r2SCAN + SOC gives negative charge carriers (e⁻) in monoclinic barium bismuthate (space group C2/m, #12) (remark: The undoped crystal's own electrons and holes change the coefficient by 10 μV/K or more up to 10¹⁸ per cm³ at 300 K, up to 10¹⁹ at 600 K and up to 10²⁰ at 900 K, and the second set's often at heavier doping and lower temperature too. Those values hang on the gap, and on giving electrons and holes the same relaxation time. r2SCAN usually makes a gap too narrow. HSE06 gives these bands a gap of 0.59 eV) a thermopower S with 1e+18 carriers/cm³ at 600 K of -79 μV K⁻¹, a thermopower S with 1e+19 carriers/cm³ at 600 K of -167 μV K⁻¹ and a thermopower S with 1e+20 carriers/cm³ at 600 K of -136 μV K⁻¹.

r2SCAN + SOC predicts that electrons in N2H9InP2O8 (space group Fdd2) has a thermopower S with 1e+18 carriers/cm³ at 600 K of -484 μV K⁻¹, a thermopower S with 1e+19 carriers/cm³ at 600 K of -289 μV K⁻¹ and a thermopower S with 1e+20 carriers/cm³ at 600 K of -117 μV K⁻¹.

r2SCAN + SOC predicts that p-type conduction in triclinic Sr$_{4}$Hf$_{3}$TiO$_{12}$ (space group P-1, #2) has a thermopower S with 1e+18 carriers/cm³ at 600 K of 829 μV K⁻¹, a thermopower S with 1e+19 carriers/cm³ at 600 K of 630 μV K⁻¹, a thermopower S with 1e+20 carriers/cm³ at 600 K of 433 μV K⁻¹ and a thermopower S with 1e+21 carriers/cm³ at 600 K of 239 μV K⁻¹.

r2SCAN + SOC gives negative charge carriers (e⁻) in hexagonal BABF (BaAl(BO$_{3}$)F$_{2}$) (space group P-62c, #190) a thermopower S with 1e+18 carriers/cm³ at 600 K of -482 μV K⁻¹, a thermopower S with 1e+19 carriers/cm³ at 600 K of -287 μV K⁻¹ and a thermopower S with 1e+20 carriers/cm³ at 600 K of -116 μV K⁻¹.

r2SCAN + SOC predicts that holes in RbLaS2 (space group R-3m) has a thermopower S with 1e+18 carriers/cm³ at 600 K of 797 μV K⁻¹, a thermopower S with 1e+19 carriers/cm³ at 600 K of 599 μV K⁻¹, a thermopower S with 1e+20 carriers/cm³ at 600 K of 404 μV K⁻¹ and a thermopower S with 1e+21 carriers/cm³ at 600 K of 224 μV K⁻¹.

HSE06 + SOC gives electrons in Li3BP2O8 (space group P-1) a thermopower S with 1e+18 carriers/cm³ at 600 K of -521 μV K⁻¹, a thermopower S with 1e+19 carriers/cm³ at 600 K of -324 μV K⁻¹ and a thermopower S with 1e+20 carriers/cm³ at 600 K of -144 μV K⁻¹.

r2SCAN + SOC predicts that p-type conduction in orthorhombic MgCd$_{2}$S$_{3}$ (space group Imm2, #44) has a thermopower S with 1e+18 carriers/cm³ at 600 K of 706 μV K⁻¹, a thermopower S with 1e+19 carriers/cm³ at 600 K of 508 μV K⁻¹, a thermopower S with 1e+20 carriers/cm³ at 600 K of 316 μV K⁻¹ and a thermopower S with 1e+21 carriers/cm³ at 600 K of 147 μV K⁻¹.

HSE06 + SOC predicts that negative charge carriers (e⁻) in β-digallium triselenide (space group Cc, #9) has a thermopower S with 1e+18 carriers/cm³ at 600 K of -375 μV K⁻¹, a thermopower S with 1e+19 carriers/cm³ at 600 K of -193 μV K⁻¹ and a thermopower S with 1e+20 carriers/cm³ at 600 K of -107 μV K⁻¹.

r2SCAN + SOC gives negative charge carriers (e⁻) in rhombohedral La$_{4}$Ti$_{3}$O$_{12}$ (space group R-3, #148) a thermopower S with 1e+18 carriers/cm³ at 600 K of -841 μV K⁻¹, a thermopower S with 1e+19 carriers/cm³ at 600 K of -643 μV K⁻¹, a thermopower S with 1e+20 carriers/cm³ at 600 K of -444 μV K⁻¹ and a thermopower S with 1e+21 carriers/cm³ at 600 K of -244 μV K⁻¹.

HSE06 + SOC gives p-type conduction in monoclinic C$_{12}$H$_{6}$N$_{4}$O$_{2}$Zn (space group Pc, #7) a thermopower S with 1e+18 carriers/cm³ at 600 K of 654 μV K⁻¹, a thermopower S with 1e+19 carriers/cm³ at 600 K of 456 μV K⁻¹, a thermopower S with 1e+20 carriers/cm³ at 600 K of 259 μV K⁻¹ and a thermopower S with 1e+21 carriers/cm³ at 600 K of 79 μV K⁻¹.

r2SCAN + SOC predicts that negative charge carriers (e⁻) in pavonite (AgBi$_{3}$S$_{5}$) (remark: The undoped crystal's own electrons and holes change the coefficient by 10 μV/K or more up to 10¹⁹ per cm³ at 600 K and up to 10¹⁹ at 900 K, and the second set's often at heavier doping and lower temperature too. Those values hang on the gap, and on giving electrons and holes the same relaxation time. r2SCAN usually makes a gap too narrow. HSE06 gives these bands a gap of 0.64 eV) has a thermopower S with 1e+18 carriers/cm³ at 600 K of -169 μV K⁻¹, a thermopower S with 1e+19 carriers/cm³ at 600 K of -300 μV K⁻¹, a thermopower S with 1e+20 carriers/cm³ at 600 K of -148 μV K⁻¹ and a thermopower S with 1e+21 carriers/cm³ at 600 K of -30 μV K⁻¹.

r2SCAN + SOC predicts that electrons in Bi(SeO3)Cl (space group P212121) has a thermopower S with 1e+18 carriers/cm³ at 600 K of -734 μV K⁻¹, a thermopower S with 1e+19 carriers/cm³ at 600 K of -536 μV K⁻¹, a thermopower S with 1e+20 carriers/cm³ at 600 K of -339 μV K⁻¹ and a thermopower S with 1e+21 carriers/cm³ at 600 K of -151 μV K⁻¹.

HSE predicts that p-type conduction in monoclinic KPrPdO$_{3}$ (space group C2/m, #12) has a thermopower S with 1e+18 carriers/cm³ at 600 K of 794 μV K⁻¹, a thermopower S with 1e+19 carriers/cm³ at 600 K of 596 μV K⁻¹, a thermopower S with 1e+20 carriers/cm³ at 600 K of 397 μV K⁻¹ and a thermopower S with 1e+21 carriers/cm³ at 600 K of 196 μV K⁻¹.

HSE predicts that holes in TbIr3B2 (space group P6/mmm) has a thermopower S with 1e+18 carriers/cm³ at 600 K of -10 μV K⁻¹, a thermopower S with 1e+19 carriers/cm³ at 600 K of -10 μV K⁻¹, a thermopower S with 1e+20 carriers/cm³ at 600 K of -10 μV K⁻¹ and a thermopower S with 1e+21 carriers/cm³ at 600 K of -9 μV K⁻¹.

HSE06 + SOC gives p-type conduction in chalcopyrite cadmium tin phosphide a thermopower S with 1e+18 carriers/cm³ at 600 K of 594 μV K⁻¹, a thermopower S with 1e+19 carriers/cm³ at 600 K of 398 μV K⁻¹, a thermopower S with 1e+20 carriers/cm³ at 600 K of 221 μV K⁻¹ and a thermopower S with 1e+21 carriers/cm³ at 600 K of 87 μV K⁻¹.

r2SCAN + SOC gives negative charge carriers (e⁻) in monoclinic CdZn$_{2}$O$_{3}$ (space group Cc, #9) (remark: The undoped crystal's own electrons and holes change the coefficient by 10 μV/K or more up to 10¹⁸ per cm³ at 900 K, and the second set's often at heavier doping and lower temperature too. Those values hang on the gap, and on giving electrons and holes the same relaxation time. r2SCAN usually makes a gap too narrow. HSE06 gives these bands a gap of 1.72 eV) a thermopower S with 1e+18 carriers/cm³ at 600 K of -323 μV K⁻¹, a thermopower S with 1e+19 carriers/cm³ at 600 K of -153 μV K⁻¹ and a thermopower S with 1e+20 carriers/cm³ at 600 K of -54 μV K⁻¹.